r2SCAN meta-GGA predicts that an O atom (bonded to 2 In and 2 Ga; 3.15 Å from the defect) at an O vacancy holding two H (charge 0; as two H on metals; the missing O was bonded to 2 In, 1 Ga and 1 Zn; nearest metals Ga at 2.1 Å, In at 2.2 Å, Zn at 2.3 Å, In at 2.5 Å and Zn at 3.2 Å) in a-InGaZnO4 (remark: such values missed their lab check; a learned potential made the glass) has a ¹⁷O quadrupolar coupling constant C_Q of 3.74 MHz and an electric field gradient asymmetry parameter of 0.40.